Simulation summary

We ran r2SCAN+rVV10 on the reaction BH3(g) → BH2* + H* (dissociative adsorption) at two bonded surface atoms (bare C and bare C) on otherwise H-covered diamond(110) (1.07 nm² cell) and found that its R(B-C) in the transition-state geometry, new bond is 1.70 angstrom, its R(H-C) in the transition-state geometry, new bond is 1.99 angstrom, its TS bond length of the B–H bond that is cleaved is 1.29 angstrom and its νi(TS), lower bound is 352 cm^-1.